Computed values

crystal & symmetry & system & functional & density of states within about 0.2 eV of the Fermi level [states/eV per atom] \\
\hline
Hf$_{3}$AuGa$_{3}$ & C2/m & (100)-oriented surface, film thickness 9.6 Å & r2SCAN meta-GGA & 0.680 \\
TaNb$_{2}$Mo$_{3}$ & Cmmm & (010)-oriented surface, film thickness 4.6 Å & GGA-PBEsol & 1.298 \\